Computed values

crystal & symmetry & system & theory & remark & result \\
\hline
triclinic K2Cd3SnP4 & P1 & point defect Ar_i (q = 0), 30-atom cell, chemical potentials of the pure elements & r2SCAN+rVV10 & - & defect formation energy 2.51 eV \\
monoclinic Ti3VPdSi3 & Pm & neutral antisite vanadium on the Pd sublattice, 32-atom cell, chemical potentials of the pure elements & PBEsol & - & defect formation energy 0.45 eV \\
(100) orthorhombic Cd2ZnSeTe2 surface & Cmc21 & 19.8 Å slab & rMS-RPBEl & - & electron affinity 3.87 eV \\
(0001) trigonal Mg6Ir2Ag surface & P-3m1 & 8.5 Å slab & TASK & - & work function 2.94 eV \\
(110) cubic TiIrZn2 surface & F-43m & 8.6 Å slab & r2SCAN+SOC & doubtful: the cells may differ in a second way, such as a distortion that only some of them made, so their differences needn't come from the stated change & work function 4.38 eV \\
(001) monoclinic K2TeBr4I2 surface & C2/m & 6.4 Å slab & vdW-DF-cx & - & calculated smallest direct gap 2.174 eV \\
(001) orthorhombic La3PSe2 surface & Immm & 19.2 Å slab & PBEsol & - & work function 2.59 eV \\
1T-tantalum disulphide & P-3m1 & point defect Hf_Ta, site fraction 1/9 & r2SCAN+D3(BJ) & - & lattice constant a 3.389 Å; lattice constant c 5.914 Å; mean distance from the doped site to its 6 nearest neighbours 2.510 Å; change in volume per atom 1.409 % \\
(110) tetragonal YZrCo2 surface & P4/mmm & 6.8 Å slab & HSE06 & doubtful & largest spin moment on one atom 1.662 μB \\
tetragonal CaZrIr4Si4 & P4/mmm & point defect Al_Si (site 2 of 2), site fraction 1/16 & r2SCAN & - & density of states within about 0.4 eV of the Fermi level 0.301 states/eV per atom \\
trigonal Ca3Cu6As3Sb2P & P31m & - & PBEsol & - & energy of formation -0.39 eV/atom \\
monoclinic Au5In & P2/m & - & r2SCAN & - & volume 18.1 Å³/atom \\
BeCN2 & - & (100) film, about 9 Å thick (on the ordered crystal's own axes) & sX-LDA & - & calculated smallest direct gap 5.083 eV \\
(001) orthorhombic SrZn surface & Pnma & 9.3 Å slab & HSE06 & doubtful: it includes the strain energy of another functional's geometry & surface energy 0.51 J/m2 \\
orthorhombic Zr2Ru2Ir3Rh & Fmmm & - & MACE-MPA-0 (machine-learned potential) & - & shear modulus (Hill average) 117.4 GPa; Young's modulus (Hill average) 302.5 GPa; highest zone-centre vibration of the computed cell 195.7 cm⁻¹; energy of mixing from ZrRuIr2 and ZrRuRh2 in the P4/mmm structure -0.488 meV/atom; Poisson's ratio (Hill average) 0.288; longitudinal speed of sound in a polycrystal 5.309 km/s \\
hexagonal SrPdIn & P-62m & - & r2SCAN+D3(BJ)-ATM & - & volume 24.5 Å³/atom \\
(100) monoclinic Rh7In3 surface & C2/m & 13.7 Å slab & vdW-DF-cx & doubtful: it includes the strain energy of another functional's geometry & surface energy 1.88 J/m2 \\
Hf3Pt2PdZnIn2 & Cm & - & HISS & - & density of states within about 0.4 eV of the Fermi level 0.228 states/eV per atom \\
(11-20) rhombohedral Al2PAs surface & R-3m & 9.0 Å slab & LDA & - & density of states within about 0.2 eV of the Fermi level 0.163 states/eV per atom \\
tetragonal Sr8Ca & I4/mmm & - & PET-OMat-S (machine-learned potential) & - & bulk modulus 12 GPa \\
orthorhombic SrPdGe3 & Fmm2 & - & PBEsol & - & density of states within about 0.4 eV of the Fermi level 0.331 states/eV per atom \\
RuRhAl12 & Amm2 & neutral Rh-on-Ru antisite, 56-atom cell, from the pure elements & BEEF-vdW & doubtful: it includes the strain energy of another functional's geometry & defect formation energy 0.02 eV \\
(010) orthorhombic FeIrB surface & Fdd2 & 9.7 Å slab & MACE-MPA-0 (machine-learned potential) & - & surface energy 1.91 J/m2 \\
tetragonal NbNi4Al5 & P4/mmm & point defect V_Ni (q = 0) (site 1 of 2), simulation box of 40 atoms & r2SCAN & - & density of states within about 0.4 eV of the Fermi level 0.401 states/eV per atom \\
orthorhombic YRhGa & Pnma & point defect Zn_Ga, site fraction 1/8 & r2SCAN & - & density of states within about 0.4 eV of the Fermi level 0.558 states/eV per atom \\
monoclinic MgCd2Zn5O8 & Pm & point defect V_Zn (q = 0) (site 2 of 5), simulation box of 32 atoms & r2SCAN & - & mean outward shift of the defect site's first shell of neighbours 0.202 Å; largest shift of a host atom 0.242 Å \\
tetragonal CaNi4Sn2 & I4/mcm & point defect Fe_Ni, site fraction 1/16 & r2SCAN+rVV10 & doubtful: it includes the strain energy of another functional's geometry & substitution energy 0.77 eV \\
cubic HfWCr4 & F-43m & point defect Cu_Cr, site fraction 1/16 & r2SCAN & - & density of states within about 0.4 eV of the Fermi level 0.856 states/eV per atom \\
orthorhombic MgZr3 & Pmmn & point defect V_Mg (q = 0), simulation box of 32 atoms & LDA & - & density of states within about 0.4 eV of the Fermi level 1.184 states/eV per atom \\
tetragonal Ba2Ag4Sn3Ge & P-4m2 & point defect Ag_Sn (q = 0) (4-fold site), 30-atom cell, chemical potentials of the pure elements & r2SCAN & doubtful: it includes the strain energy of another functional's geometry & defect formation energy 0.47 eV \\
trigonal HfTiNbN3 & P3m1 & point defect S_N (next to 3 Hf and 3 Nb), site fraction 1/27 & SCAN+rVV10 & doubtful: the result may have an error that comes from the set-up or the analysis & density of states within about 0.4 eV of the Fermi level 0.389 states/eV per atom \\
(100) tetragonal Sr2Cu2CoO2S2 surface & I4/mmm & 7.6 Å slab & HSE06 & doubtful & ionization energy 3.96 eV \\